First-principles data

At the scalar-relativistic CCSD(T) level, an isolated pair of neutral Na and Sb atoms (lowest electronic state found, spin-unrestricted) (remark: unlike r2SCAN's) shows a number of unpaired electrons (nα − nβ) at r = 0.3 Å of 0.00 and a number of unpaired electrons (nα − nβ) at r = 1.6 Å of 0.00. According to scalar-relativistic r2SCAN, the isolated neutral Mn–Bi diatomic system (unrestricted formalism, lowest electronic state obtained) has a number of unpaired electrons (nα − nβ) at r = 0.8 Å of 2, a number of unpaired electrons (nα − nβ) at r = 0.9 Å of 2, a number of unpaired electrons (nα − nβ) at r = 1 Å of 2, a number of unpaired electrons (nα − nβ) at r = 1.1 Å of 2, a number of unpaired electrons (nα − nβ) at r = 1.2 Å of 4 and a number of unpaired electrons (nα − nβ) at r = 1.3 Å of 4. At the scalar-relativistic Hartree-Fock level, the isolated neutral Si–Ba diatomic system (unrestricted formalism, lowest electronic state obtained) (remark: unlike r2SCAN's) shows a number of unpaired electrons (nα − nβ) at r = 0.35 Å of 4, a number of unpaired electrons (nα − nβ) at r = 0.6 Å of 4 and a number of unpaired electrons (nα − nβ) at r = 2.4 Å of 4. According to scalar-relativistic r2SCAN, an isolated pair of neutral Br and Bi atoms (lowest electronic state found, spin-unrestricted) has a number of unpaired electrons (nα − nβ) at r = 1.4 Å of 2, a number of unpaired electrons (nα − nβ) at r = 1.5 Å of 2, a number of unpaired electrons (nα − nβ) at r = 1.6 Å of 2, a number of unpaired electrons (nα − nβ) at r = 1.8 Å of 2, a number of unpaired electrons (nα − nβ) at r = 2 Å of 2 and a number of unpaired electrons (nα − nβ) at r = 2.2 Å of 2.